{"compound": "rhombohedral Tl₂ZnHf₄C₂", "space_group": "No. 160", "method": "DFT-r2SCAN", "density [g/cm³]": 12.42, "energy above competing phases [meV/atom]": 153, "cohesive energy [eV/atom]": 5.65, "states at Fermi level [per eV per atom]": 0.50}
{"compound": "PbSn3O8", "space_group": "Immm", "method": "DFT-r2SCAN", "density [g/cm³]": 7.61, "cohesive energy [eV/atom]": 4.53}